Computed values

Q: What does optB88-vdW give for Pd9Fe2Hf (space group P-3m1, No. 164) (remark: not the ground state)?
A: The density of states within about 0.4 eV of the Fermi energy is 0.918 states/eV per atom, the spin polarization near the Fermi level is -40.99 % and the largest local spin magnetic moment μ_spin is 3.263 μ_B.

Task: estimate the SG4 result for ordered Ta0.5Nb0.5PtPd4 (space group C2/m, No. 12).
Answer: density of states within about 0.4 eV of the Fermi energy 0.663 states/eV per atom

Q: What does PBEsol give for Au3CuTa4Zr4 (space group I4mm, No. 107)?
A: The density of states within about 0.4 eV of the Fermi energy is 0.812 states/eV per atom, the G_VRH is 59.28 GPa, the Young's modulus E in the Hill approximation is 158.4 GPa, the C11 is 248.1 GPa, the C12 is 92.52 GPa and the C13 is 133.6 GPa.

Task: estimate the r²SCAN+D3(BJ) result for WTiV2S8 (space group Pmm2, No. 25).
Answer: density of states within about 0.4 eV of the Fermi energy 0.346 states/eV per atom, spin polarization near the Fermi level 26.54 % and largest local spin magnetic moment μ_spin 0.875 μ_B

Task: estimate the HSE06 result for SrGa4 (space group Fmmm) (remark: doubtful).
Answer: density of states within about 0.4 eV of the Fermi energy 0.176 states/eV per atom

Q: What does PBEsol give for ScLa3S4 (space group Pm-3m, No. 221)?
A: The density of states within about 0.4 eV of the Fermi energy is 0.607 states/eV per atom, the G_VRH is 41.49 GPa, the Young's modulus E in the Hill approximation is 108.0 GPa, the largest normal-mode wavenumber at the simulation cell's Brillouin-zone center is 292.2 cm-1, the formation energy referenced to the Fm-3m phases of ScS and LaS is 113.6 meV per atom and the Poisson's ratio (Hill) is 0.302.

Task: estimate the HSE06 result for AlB2-type hafnium diboride.
Answer: density of states within about 0.4 eV of the Fermi energy 0.084 states/eV per atom

Q: What does WC give for InAgNiAu (space group F222, No. 22)?
A: The density of states within about 0.4 eV of the Fermi energy is 0.516 states/eV per atom.

Task: estimate the r²SCAN+rVV10 result for Co4MnSc (space group F-43m, No. 216).
Answer: density of states within about 0.4 eV of the Fermi energy 0.795 states/eV per atom, spin polarization near the Fermi level -64.21 % and largest local spin magnetic moment μ_spin 3.848 μ_B

Q: What does r²SCAN give for ordered ZnSnAs0.5Sb0.5Bi (space group P1, No. 1)?
A: The density of states within about 0.4 eV of the Fermi energy is 0.060 states/eV per atom, the largest normal-mode wavenumber at the simulation cell's Brillouin-zone center is 226.0 cm-1 and the formation energy referenced to the C2 phases of Zn2Sn2AsSb3 and Zn2Sn2AsBi3 is -0.538 meV per atom.

Task: estimate the SOGGA11 result for Ti3C2N (space group Immm, No. 71).
Answer: density of states within about 0.4 eV of the Fermi energy 0.275 states/eV per atom

Task: estimate the HISS result for ordered NbS0.75Se1.25 (space group P3m1, No. 156) (uniaxial [1-100] strain of -1.2%).
Answer: density of states within about 0.4 eV of the Fermi energy 0.597 states/eV per atom

Task: estimate the LDA result for ordered Ba0.25Ca0.75Al2 (space group P3m1, No. 156).
Answer: density of states within about 0.4 eV of the Fermi energy 0.491 states/eV per atom

Task: estimate the r²SCAN result for MnPd3O6 (space group Cmmm).
Answer: density of states within about 0.4 eV of the Fermi energy 0.338 states/eV per atom, spin polarization near the Fermi level -4.46 %, largest normal-mode wavenumber at the simulation cell's Brillouin-zone center 710.1 cm-1 and largest local spin magnetic moment μ_spin 4.074 μ_B

Task: estimate the SOGGA11 result for Bi6In3CaSr2 (space group C2/m, No. 12).
Answer: density of states within about 0.4 eV of the Fermi energy 0.462 states/eV per atom

Task: estimate the r²SCAN result for WGe5C6 (space group C222, No. 21).
Answer: density of states within about 0.4 eV of the Fermi energy 0.305 states/eV per atom

Task: estimate the LDA result for GaCoMnNb (space group F-43m, No. 216).
Answer: density of states within about 0.4 eV of the Fermi energy 0.648 states/eV per atom

Task: estimate the MS2 result for ZrTaN2 (space group P-62m, No. 189).
Answer: density of states within about 0.4 eV of the Fermi energy 0.520 states/eV per atom

Q: What does SCAN give for ordered TiMoSe2.5Te1.5 (space group P3m1, No. 156) ((0001) biaxial strain, ε = +1%)?
A: The density of states within about 0.4 eV of the Fermi energy is 0.299 states/eV per atom.

Q: What does optPBE-vdW give for Sc2Ba3O7 (space group I4/mmm, No. 139)?
A: The density of states within about 0.4 eV of the Fermi energy is 0.994 states/eV per atom.

Q: What does HSE06 give for tricopper silicide (Cu3Si) (space group P4/mmm, No. 123)?
A: The density of states within about 0.4 eV of the Fermi energy is 0.238 states/eV per atom.

Q: What does HSE12s give for SbN2SeS (space group C2/m, No. 12)?
A: The density of states within about 0.4 eV of the Fermi energy is 0.299 states/eV per atom.

Q: What does r²SCAN give for Rh6LiSi4 (space group P-6m2, No. 187)?
A: The density of states within about 0.4 eV of the Fermi energy is 0.407 states/eV per atom.

Q: What does HSE06 give for ZnMg2Cu3Ir6 (space group Cmm2, No. 35)?
A: The density of states within about 0.4 eV of the Fermi energy is 0.508 states/eV per atom and the formation energy referenced to the P4mm phases of Ir2CuZn and Ir2CuMg is -10.40 meV per atom.

Q: What does HSE06 give for ordered ZrTaSi0.5Ge0.5 (space group Imma, No. 74) ((001) biaxial strain, ε = +2%)?
A: The density of states within about 0.4 eV of the Fermi energy is 0.352 states/eV per atom, the strain energy Es is 16.62 meV per atom and the ⟨σ∥⟩ (tension positive) is 6.883 GPa.

Task: estimate the HSE06 result for Sc6Ni3RhCo2 (space group Immm, No. 71).
Answer: density of states within about 0.4 eV of the Fermi energy 0.496 states/eV per atom

Q: What does TM give for Hf3Rh6Zn2Ga (space group Immm) (at 10 GPa)?
A: The density of states within about 0.4 eV of the Fermi energy is 0.418 states/eV per atom.

Task: estimate the PBEsol result for ordered Ti2BiSb2.5As0.5 (space group Amm2, No. 38) ((010) biaxial strain, ε = -1.2%).
Answer: density of states within about 0.4 eV of the Fermi energy 0.448 states/eV per atom, strain energy Es 3.883 meV per atom and ⟨σ∥⟩ (tension positive) -2.490 GPa

Task: estimate the LDA result for LiSeS7 (space group Cm).
Answer: density of states within about 0.4 eV of the Fermi energy 0.222 states/eV per atom and formation energy referenced to the C2/m phases of LiSe8 and LiS8 2.423 meV per atom

Q: What does HISS give for AlZr3CN (space group P-3m1, No. 164)?
A: The density of states within about 0.4 eV of the Fermi energy is 0.301 states/eV per atom.

Task: estimate the rev-vdW-DF2 result for La2W4Pb3SiC2 (space group I4mm).
Answer: density of states within about 0.4 eV of the Fermi energy 0.630 states/eV per atom

Q: What does PBEsol give for AgBaPSe3 (space group P2_1/m, No. 11)?
A: The density of states within about 0.4 eV of the Fermi energy is 0.098 states/eV per atom.